Computed values

substrate-free ZrO2 film with a thickness of 6 cation layers, cut parallel to the (100) plane of the polar Pca21 crystal, P ∥ c, bare 1×2 slab cell, 1 Y-for-Zr substitution(s) and 1 H interstitial(s) per 51 Å², dopants in the top cation layer | one-shot HSE06 on r²SCAN+rVV10 orbitals and geometries (remark: not checked against measurements; the doped film is only metastable) | Y incorporation energy (sources: bixbyite Y2O3 and H2O, sink: monoclinic ZrO2): -1.222 eV per Y